Calculated properties

[r²SCAN] low-density amorphous InGaZnO4 (5.53 g/cm³), In atom (bonded to 4 O and 1 H; to 5 O without the defect; 2.18 Å from the defect) at an O vacancy holding one H (charge -1; as H on metal; the missing O was bonded to 3 In and 1 Zn; nearest metals In at 1.7 Å, Zn at 2.0 Å, In at 2.5 Å, In at 2.7 Å and In at 2.8 Å) (remark: such values missed their lab check, which had only other elements; a learned potential made the glass; it may ionize in a larger cell; metals trap two of the electrons, and in HSE06 such forms are almost never as stable as charge +1): ¹¹⁵In C_Q = -264 MHz, quadrupole asymmetry parameter η = 0.80
[a collision-limit estimate on CCSD(T)//PBE0-D3(BJ)] gas-phase reaction [La(OH)3]2 → 2 La(OH)3 (remark: not checked against measurements): common logarithm of an upper bound on the high-pressure-limit rate constant in s⁻¹ at 200 °C = -6.7, common logarithm of an upper bound on the high-pressure-limit rate constant in s⁻¹ at 300 °C = -2.3, common logarithm of an upper bound on the high-pressure-limit rate constant in s⁻¹ at 400 °C = 0.9
[DD-RSH-CAM] As2Se3 (arsenic(III) selenide) [C2/m], Ta_i defect (remark: a lower state may be missing; the guest may have taken a host atom's site; a further charge may be stable; this method missed its lab check): highest stable charge q = 3 e
[r2SCAN+rVV10] silicon (110) surface, fully hydrogen-terminated with one H per top Si atom, after adsorbing 3.2 H per nm², reaction 1/2 H2(g) → H(surface), 1.25 nm² cell (remark: this method missed its lab check on metals; a rebuilt layer, which a real surface needn't reach): ΔE_r averaged over coverage from 0 to this value = 0.09 eV, ΔE_r averaged over the coverage interval starting at 1.6 nm⁻² and ending at this coverage = -0.03 eV
[HSE06 band edges on the r2SCAN+rVV10 line-up] short-circuited Pt(111)/wurtzite Al0.67Sc0.33N(0001)/Pt(111) capacitor, 8 cation planes thick, ordered alloy with zigzag chains of the rarer cation, at +1% biaxial strain, fcc Pt strained to fit the film, abrupt single-domain model (remark: this method missed its lab check): φ_Bn at the interface where P points from the electrode into the film = 2.07 eV, φ_Bn at the interface where P points from the film into the electrode = 2.27 eV, p-type Schottky barrier with polarisation pointing away from the interface = 1.88 eV, Φ_p (P pointing toward the interface) = 1.68 eV
[r2SCAN-D4//PBE0-D3(BJ)] gas-phase reaction AlH2(OiPr) → AlH(OiPr) + H (remark: not checked against measurements): bond-breaking enthalpy at 298 K = 335.9 kJ mol⁻¹
[RPBE ΔSCF on r2SCAN+rVV10 geometries] bare (010) surface of NiSi (space group Pnma, b < a and b < c), C atom (in C2H5Ga; bonded to 3 H and C) of reacted GaEt3 (split into C2H5Ga (on Ni) and 2 × C2H5 (on Si)), coverage 0.89 per nm² (remark: its lab check passed, but had no case like this; the thin slab distorts; the surface is metastable, as it has a lower form; other products may be lower): C 1s core-level binding energy (CLBE, Fermi-level reference, aligned to one measured peak) = 285.04 eV
[HSE06-D3(BJ)//r2SCAN+rVV10] a-Si3N4 (4.3 F nm⁻², 4.3 NH nm⁻²), etch step (*N)SiF3 + HF(g) + NH3(g) → *NH + NH3(g) + SiF4(g) (HF breaking the last Si-N back bond, with NH3 as the proton's relay; once the site has reacted with 2 HF), at the Si that starts bonded to F at 1.57, F at 1.58, F at 1.58 and N at 1.67 Å, whose 1.67 Å bond breaks, 1.16 nm² cell (remark: not checked against measurements; its edge-sharing tetrahedra may be unusually reactive; one patch of a glass that a learned potential made; one site of one small amorphous model; the surface is metastable, as it has a lower form): relative energy of the separated products (separated reactants = 0) = -0.30 eV, ΔE_rxn from isolated reactants to adsorbed products (before desorption) = -1.00 eV, energy cost of releasing both volatile products from the surface into the gas phase = 0.69 eV
[r2SCAN+rVV10] layered hexagonal GaN alloyed with Dy (25% of the cation sublattice), flat layers imposed, stress-free, one quasi-random Ga36Dy12N48 cell (remark: not checked against measurements): relative energy (wurtzite phase = 0) = 321.5 meV per formula unit
[r2SCAN with HSE06 band edges] Si2ON2 (disilicon dinitride oxide) [Cmc21], P_i defect (remark: a lower state may be missing; the host's gap may be too narrow): (1+/0) level relative to the valence band maximum = 2.51 eV, donor ionization energy (1+/0) = 4.10 eV, acceptor ionization energy (0/1−) = 3.47 eV, (0/1−) level's depth below the conduction band minimum = 3.14 eV
[PBEsol ΔSCF on r2SCAN+rVV10 geometries] am-SiO2 with a surface concentration of 4.1 Si-CH3 moieties per nm², O atom (in C11H20O2; bonded to H and C; donating an H bond to O) of reacted 2,2,6,6-tetramethyl-3,5-heptanedione (enol) (turned into C12H23O2 (with CH3 from the slab, on Si)), coverage 0.34 per nm² (remark: not checked against measurements; one small patch, and a learned potential made the glass; other products may be lower): core-level O 1s binding-energy shift (relative to O bonded to H and C in gaseous Hthd) = -1.04 eV
[r2SCAN+rVV10] F2/Si0.5Ge0.5(100)-p(2×2), bare surface, buckled dimers, coverage 0.82 per nm², reacted: split into 2 × F (on Si), 1 F-F bond opened (remark: one random arrangement of the alloy): summed Bader charge over the original adsorbate atoms = -1.77 e, adsorption-induced vacuum level shift = 0.35 eV
[r2SCAN on r2SCAN+rVV10 geometries] hydrogenated amorphous Si network (H12Si108) in which 10% of the atoms are H, one CO2 molecule, at one cell's lowest site, centred 2.53 Å from the nearest atom of the undisturbed glass, closest contact O to H 2.52 Å (remark: not checked against measurements; a learned potential made the glass; for the intact gas, which may also react with the glass): E(host + dissolved gas) − E(host) − E(free gas) = 0.02 eV
[PBEsol on r2SCAN+rVV10 geometries] a free-standing (110) film of 8 cation layers cut from monoclinic (P21/c) Hf0.5Zr0.5O2, Hf and Zr in alternate planes, in-plane lattice relaxed, with areas as cut, bare (remark: not checked against measurements): specific surface energy (mean of both faces) = 1.42 J/m², E − E(bulk monoclinic P21/c) = 423.1 meV per cation, E_rel of the parent crystal (reference: bulk monoclinic P21/c) = 0.1 meV per cation, magnitude of the vacuum-level step across the film = 0.01 eV
[harmonic transition-state theory on r2SCAN+rVV10//rev-vdW-DF2] the reaction SiHF* → SiH* + F* on Si-terminated tetragonal WSi2(112) (remark: the same calculation in rev-vdW-DF2 missed its lab check on barriers; the surface itself rearranges): log10 of the rate constant of the forward reaction in s⁻¹ at 200 °C = 6.1, log10 of the rate constant of the forward reaction in s⁻¹ at 300 °C = 7.2, log10 of the rate constant of the forward reaction in s⁻¹ at 400 °C = 8.0, log10 of the site-normalized backward rate constant in s⁻¹ at unit coverages, 300 °C = 3.7
[transition-state theory on r2SCAN+rVV10] phosphosilicate glass with one P to eight Si (modelled as Si32P4O74), reaction P=O + NH3 → P(NH2)-OH of one molecule with one P=O bond, at one 1.45 Å bond picked for a low transition state, with the attacked P bonded to 4 O, and the double bond's O to 1 P (remark: not checked against measurements; the glass is a bond-switching model; other bonds change too; may be several orders of magnitude too high; includes the molecule's move from another atom, where it may react more easily; no tunnelling or back reaction): log10 of the first-order rate constant in s⁻¹ at 25 °C for a molecule adjacent to the bond = -11.3
[r2SCAN+rVV10] MoCl5 adsorbed at the bare (001) face of β-Mo2N, coverage 0.69 per nm², intact (remark: the surface is metastable, as it has a lower form): surface distortion energy = 0.60 eV, adsorbate preparation energy = 2.34 eV, adsorbate-surface interaction energy E_int at the adsorbed geometry = -10.17 eV, E_ads,nl (nonlocal dispersion part of the adsorption energy) = -0.84 eV, change in vibrational zero-point energy (ZPE) due to adsorption = 0.04 eV, highest adsorbate harmonic frequency = 340 cm⁻¹
[r2SCAN ΔSCF] junction of amorphous HfO2 and amorphous SiO2 between TiN(001) slabs with its oxygen content raised by 1.7 atoms per square nanometer, Ti atom (bonded to 5 N at 1.91 to 2.21 Å; 2.0 Å from the defect's centre; in the electrode's outer plane against the amorphous HfO2) at an O vacancy (2.1 Å into the amorphous HfO2 from the electrode's outer plane) in a stack (remark: atoms' shifts narrowly missed their lab check; one small model of the interface; includes a wider rearrangement of the stack; atoms move off their sites): Ti 2p3/2 core-electron binding energy (CEBE) from the Fermi level, with one-line calibration to experiment = 455.42 eV, Ti 2p XPS chemical shift from the mean line of the electrode interior in the defect-free stack = 0.29 eV
[optB88-vdW//r2SCAN+rVV10] pristine Mo(110), reaction MoCl5 → MoCl4* + Cl* at a full inhibitor layer of trimethoxy(phenyl)silane (bound by SiPh(OMe)3 → SiC9H13O3* + ½ H2; 1.3 per nm²), less one molecule per cell,, 1.54 nm² cell (remark: not checked against measurements; other bonds change too): E(adsorbed products) − E(separated reactants) = -8.32 eV
[r2SCAN+rVV10] amorphous HfO2 surface with an OH density of 6.7 nm⁻², reaction [C5H7O2]* + HfCp2Me2 → Me* + [C5H7O2]Hf(C5H5)2Me* (HfCp2Me2 = bis(cyclopentadienyl)dimethylhafnium) at a full inhibitor layer of acetylacetone (enol) (bound by Hacac + OH* → C5H7O2* + H2O; 3.3 per nm²), less one molecule per cell,, 1.19 nm² cell (remark: not checked against measurements; an unconfirmed saddle; one patch of a glass that a learned potential made): transition-state energy referenced to the reactants at infinite separation = 0.83 eV, E_TS − E_IS, with the adsorbed state as initial state (IS) = 1.45 eV
[r2SCAN+rVV10//rev-vdW-DF2] reaction CoO(iPr-amd)* → CoO* + iPr-amd* on Co(0001), iPr-amd: N,N'-diisopropylacetamidinate (remark: the same calculation in rev-vdW-DF2 missed its lab check): E_TS − E_IS, with the adsorbed reactant as initial state = 0.95 eV
[TASK on r2SCAN geometries] InGaZnO4 (space group R3m) doped with 3.1×10²¹ cm⁻³ W on 25% of the In sites, crystal with Ga and Zn in separate layers, periodic array of neutral dopants, at the undoped r2SCAN lattice, no spin-orbit coupling (remark: not checked against measurements; dopant states pin the Fermi level, so the carrier count is an estimate): Fermi level position with respect to the conduction band edge (E_F − E_c) = 0.326 eV
[r2SCAN+rVV10] one Y adatom on free-standing monolayer h-BN with a tetravacancy (one N and its three neighbours removed) with O substituted at all 6 rim sites (remark: this method missed its lab check): −ΔE_ads at the most stable site, relative to the free atom = 2.05 eV, E_TS (through-sheet penetration, free atom = 0) = -1.84 eV, adsorption energy at the most stable site relative to bulk Y, negative if more stable than the bulk = 2.28 eV, energy of the penetration transition state referenced to bulk Y = 2.49 eV, energy change from an adatom on the pristine sheet to the most stable site = -1.44 eV, transition-state energy of through-layer migration, adatom on the pristine layer as reference = -1.23 eV
[r²SCAN] Σ = 11 (113) symmetrical tilt boundary about [1-10] in f.c.c. aluminum (remark: not checked against measurements): work of separation, W_sep = 1.95 J/m²
[scalar-relativistic Hartree-Fock] an isolated pair of neutral Mn and Bi atoms, lowest electronic state found, relative to the separate atoms (remark: not checked against measurements; lacks spin-orbit coupling, which matters here): interatomic potential at 1 Å = 208.0 eV, interatomic potential at 1.1 Å = 140.6 eV, interatomic potential at 1.2 Å = 95.47 eV, interatomic potential at 1.3 Å = 64.58 eV, interatomic potential at 1.4 Å = 43.75 eV, interatomic potential at 1.5 Å = 30.07 eV
[r2SCAN+rVV10] bare Ir(111), Cl atom (in Cl3OW; bonded to W, and to Ir of the surface; Cl-W 2.48 Å, Cl-surface Ir 2.43 Å) of reacted WOCl4 (split into Cl3OW (on Ir) and Cl (on Ir)), coverage 0.98 per nm² (remark: other products may be lower): height along the surface normal, measured from the adsorbate-free slab's topmost heavy atom = 2.5 angstrom
[rev-vdW-DF2] iPrOH adsorbed on bare NiAl(110), coverage 1.08 per nm², intact: shortest adsorbate–surface O–Al distance = 2.02 angstrom
[r²SCAN] amorphous In-Ga-Zn oxide (In:Ga:Zn = 2:2:1), O atom (bonded to 2 In and 1 Ga; 3.15 Å from the defect) at interstitial H (charge -1; as H on metal; nearest metals In at 1.9 Å, In at 1.9 Å, Zn at 3.0 Å, Ga at 3.3 Å and In at 3.4 Å) (remark: such values missed their lab check; a learned potential made the glass; usually not the lowest form at this charge): ¹⁷O quadrupole coupling constant (C_Q) = 2.75 MHz, quadrupole asymmetry parameter η = 0.45
[CCSD(T)//ωB97X-D3(BJ)] cleavage of the IrF2–O bond in gas-phase IrOF2 (remark: not checked against measurements; some of this molecule's thresholds have a large triples correction; includes a large, rough spin-orbit shift): bond dissociation energy at 0 K = 4.23 eV
[ωB97M-V//ωB97X-D3(BJ)] gas-phase dissociative electron attachment e⁻ + GeH3Me → GeH2Me⁻ + H (remark: not checked against measurements): reaction threshold energy from thermochemistry at 0 K = 2.16 eV
[RPBE] regular Al-O bond near the interface of Al2O3 on Al0.25Ga0.75N(0001), 1.6 Å into the amorphous Al2O3 from interface 1, the Ga face, (0001), of Al0.25Ga0.75N against Al2O3, total charge 0, reaction: among the atoms of Al-O + HF, a step that breaks O-Al, Al-F, O-H and Al-F and forms O-H, O-Al, Al-F and Al-F (remark: one path at one site in one model; a more direct path may be much lower; not checked against measurements): ΔE_TS vs. neutral site + HF(g) = 2.34 eV
[HSE06 on r2SCAN geometries] a-InGaZnO (In:Ga:Zn = 1:2:1), Ga atom (neighbours O at 1.81, 1.84 and 1.86 Å; nearest metal Zn at 2.86 Å; 3.18 Å from the defect) with the most spin in its sphere at an O vacancy holding one H (charge 0; as H on metal; the missing O was bonded to 1 In, 1 Ga and 1 Zn; nearest metals Ga at 1.8 Å, In at 2.1 Å, Zn at 2.5 Å, Ga at 2.9 Å and Zn at 3.1 Å) (remark: not checked against measurements; a learned potential made the glass; it may ionize in a larger cell; this method's Ga and In couplings were 30 to 70% too small in two measured radicals; the isotropic part lacks core polarization; this form is never the stable one in HSE06): isotropic average Tr(A)/3 of the ⁶⁹Ga hyperfine tensor = 1061 MHz, smallest-magnitude principal component of the ⁶⁹Ga HFC tensor = 1003 MHz, principal value of A(⁶⁹Ga) with the second-largest magnitude = 1007 MHz, gallium-69 principal hyperfine parameter A of largest magnitude = 1173 MHz